Calculations on ordered Ba0.5Ca0.5FCl [Imma] with PBE0@PBE yield a theoretical band gap of 7.66 eV.
Calculations on a neutral Al monovacancy in indium aluminum nitride In2AlN3 [Cmc21] (supercell size: 24 atoms, reference: pure elements) with DFT-PBE yield a formation energy of 8.62 eV.
Calculations on a (10-10) slab of Be-Mn compound Be2Mn [P63/mmc] (7.1 Å slab) with DFT-PBE (remark: doubtful) yield a work function of 4.59 eV.
Calculations on ordered Sn0.5Si0.5O2 [Pmmm] with SevenNet-0+D3(BJ) (machine-learned potential) yield a volume of 10.2 Å³/atom.